Computed values

According to MS-B86bl, MgHf<sub>2</sub>B<sub>6</sub> (space group P6/mmm) has a volume per atom of 9.8 Å^3/atom.

At the PET-MAD-S 1.6 (machine-learned potential) level, LiRhF<sub>4</sub> (space group Cmmm) (ε_[010] = -1.2%, uniaxial) shows a volume per atom of 11.0 Å^3/atom.